Simulation summary

amorphous In-Ga-Zn-O (In:Ga:Zn = 1:3:2), Zn atom (neighbours O at 1.93, 1.96 and 1.98 Å; nearest metal Ga at 2.91 Å; 2.03 Å from the defect) at an O vacancy (charge +1; the missing O was bonded to 2 Ga and 1 Zn; nearest metals Ga at 1.9 Å, Zn at 2.0 Å, Ga at 2.2 Å, Ga at 3.7 Å and Zn at 3.9 Å) / HSE06 on r2SCAN geometries (remark: not checked against measurements; a learned potential made the glass; the isotropic part lacks core polarization; this form is never the stable one in HSE06) / contact hyperfine coupling to the Zn-67 nucleus 119 MHz / ⁶⁷Zn hyperfine tensor eigenvalue closest to zero 112 MHz / intermediate-magnitude principal value of the ⁶⁷Zn hyperfine tensor 114 MHz / principal ⁶⁷Zn HFCC (largest in magnitude) 130 MHz
acetylacetone (enol) adsorbed on amorphous Si3N4 with 4.3 NH2 and 4.3 NH per nm², molecular adsorbate, areal density 0.86 nm⁻² / CCSD(T)-corrected RPA+rSE//r2SCAN+rVV10 (remark: not checked against measurements; one small patch, and a learned potential made the glass; the surface is metastable, as it has a lower form) / energy of adsorption, negative when adsorption is favorable -0.63 eV